PBEsol run on K2CuGaCl6 (Fm-3m, #225), pressurized to 3 GPa finished: a = 9.480 angstrom, ρ_calc = 3.306 g/cm3, average distance from each atom to its closest neighbor = 2.558 angstrom, average distance from the Cl site to its 2 nearest neighbors = 2.370 angstrom